Within r2SCAN+rVV10, Pt₂SnVSe₆ (space group P1, no. 1) is found to have a density of 8.01 g/cm³, an energy above competing phases of 162 meV/atom, a cohesive energy of 4.15 eV/atom and a states at Fermi level of 0.38 per eV per atom. Mn₂PdGa (space group I4/mmm, no. 139) was studied in r2SCAN, where its density equals 8.33 g/cm³, its energy above competing phases equals 61 meV/atom, its cohesive energy equals 3.69 eV/atom and its states at Fermi level equals 0.43 per eV per atom. Within r2SCAN, Zn₂InRuO₆ (space group R3, no. 146) is found to have a density of 6.66 g/cm³, an energy above competing phases of 40 meV/atom and a cohesive energy of 4.32 eV/atom. Ba₅TeS₄ (space group P6₃/mmc, no. 194) was studied in r2SCAN+rVV10, where its density equals 4.51 g/cm³, its energy above competing phases equals 30 meV/atom and its cohesive energy equals 4.93 eV/atom. BaCaZr₂O₆ (space group R3, no. 146) was studied in r2SCAN, where its density equals 5.36 g/cm³, its energy above competing phases equals 42 meV/atom and its cohesive energy equals 6.81 eV/atom. Within r2SCAN, NaHgAs (space group Pnma) is found to have a density of 7.14 g/cm³, an energy above competing phases of 23 meV/atom, a cohesive energy of 1.80 eV/atom and a states at Fermi level of 0.05 per eV per atom. Tl₂Te (space group P6₃/mmc, no. 194) was studied in r2SCAN+rVV10, where its density equals 9.10 g/cm³, its energy above competing phases equals 53 meV/atom and its cohesive energy equals 2.69 eV/atom. Experiment gives Tl2Te (C2/c) a cohesive energy of 2.22 eV per atom (heats of formation). PbMg₂O₄ (space group Imma, no. 74) was studied in r2SCAN, where its density equals 6.34 g/cm³, its energy above competing phases equals 25 meV/atom and its cohesive energy equals 4.62 eV/atom.